First-principles data

compound  space group  case  theory  energy relative to the unstrained cell [meV/atom]  shear stress [GPa]
ZrMoN$_{2}$  R-3m  strained +4.5% in shear between [0001] and [11-20]  PET-OMat-S (machine-learned potential)  13.17  8.420